Computed values

hexagonal ZnO(11-20)/tetragonal Zr3GeO8(101) junction, coincidence cell 2 | r2SCAN+rVV10 | work of interfacial separation 1.83 J m⁻² | d_min (film–substrate) 1.94 angstrom | potential step due to the interface dipole 0.815 eV
Ga7AlSb8 (F-43m) | HSE06 | calculated band gap 0.9 eV
tetragonal FeGa3(101)/orthorhombic LaYO3(001) | r2SCAN+rVV10 with HSE06 band edges | barrier height for holes going from FeGa3 to LaYO3 3.07 eV | barrier height for electrons going from LaYO3 to FeGa3 -2.37 eV
BeTe(001)–α-FeSi2 interface | r²SCAN | interfacial energy 1.75 J m⁻²